monoclinic HfO2 (P21/c), Al on Hf's site next to N on O's site / HSE (remark: the host may rearrange around N_O(+3)) / binding energy for Al_Hf⁻ + N_O³⁺ → (Al_Hf-N_O)²⁺ (> 0 is attractive) 2.96 eV
intermetallic SrCu₄Sn₂ (I4/mcm, #140), dilute-limit Hf incorporation / r²SCAN (remark: it replaces Sr; with a chemical potential of -1.68 eV for the replaced atom) / enthalpy of dissolution of the solute from its elemental form 0.69 eV
Y3Rh2Si3 (Cmcm), (010) surface, ending in 2 Y over 2 Si / r²SCAN / workfunction 3.0 eV
Bi₂NiO₆ (bismuth nickel oxide) (P4₂/mnm, #136), (001) surface plane, a half-occupied layer of NiO₂ termination above BiO₂ / r²SCAN / sphere-integrated magnetisation of the outermost nickel atoms 1.82 μ_B
Cu₂O (copper oxide) (Pn3̄m, #224), defect pair of a vacancy on the Cu sublattice and a vacancy on the Cu sublattice / r²SCAN / binding energy for V_Cu⁻ + V_Cu⁻ → (V_Cu-V_Cu)²⁻ (> 0 is attractive) -0.36 eV
Cr₀.₂₅Zr₀.₇₅N (Fm3̄m, #225), randomly mixed alloy / r²SCAN / energy of mixing 82.4 meV per atom / solid-solution interaction parameter W 0.879 eV per shared site / density 6.92 g/cm3 / V/V_Vegard − 1 2.3 %
perovskite F₃KMg, self-trapped electron polaron / r²SCAN (remark: no self-trapped carrier was found) / polaron binding energy 0.00 eV
GaN (gallium nitride), defect pair of Mg incorporated on the Ga sublattice and Zn incorporated on the Ga sublattice / HSE (remark: shallow levels aren't counted) / maximum stable charge 0 e / lowest charge at which the defect is stable -2 e
SrPd₂As₂ (strontium palladium arsenide) (I4/mmm, #139), (101) surface plane, As termination above Pd / r²SCAN / change in distance of the outermost As atoms from the slab midplane on relaxation 0.05 Å
LiSmCu₂P₂ (lithium samarium copper phosphide) (P3̄m1, #164), neutral vacancy on the Li sublattice, lithium chemical potential at its upper limit / r²SCAN / E_form 1.0 eV
CaBiO₃ (calcium bismuth oxide) (P2₁/c, #14), (001) surface plane, O termination above O and 2 Bi, from the bulk band edges / HSE / electron affinity 3.6 eV
L12 Ga₃Sc (110), a half-occupied layer of Ga termination above ScGa / r²SCAN / surface formation energy 1.1 J/m2